crystal, case, method, remark, result
"Si-doped GaN (P63mc, 2.78% of Ga sites substituted, 1.2×10²¹ cm⁻³)", "neutral dopants on a regular lattice, r2SCAN cell of the dopant-free crystal, SOC off", LAK on r²SCAN geometries, not checked against measurements, Fermi energy above the conduction band edge for jellium doping of the pure host to the same electron density 1.304 eV
"Bi-doped Ge (Fd-3m, 2.0×10²⁰ cm⁻³, 0.463 at.% substitutional Bi)", "periodic charge-neutral doping, pristine r2SCAN lattice constants, SOC not included, using the L-valley conduction band edge", DFT (r2SCAN), not checked against measurements; the sampled k-points may miss some valleys, εF − εc 0.205 eV